Calculated properties

O vacancy with 2 N in place of 2 O beside it near the interface of amorphous La₂O₃ on amorphous SiO₂, 1.8 angstroms inside the La₂O₃ (amorphous) from interface 1
functional: HSE06 hybrid DFT
remark: one site in one model; the defect moves or rebonds away from this site
total spin magnetic moment (q = 0): 0.00 μ_B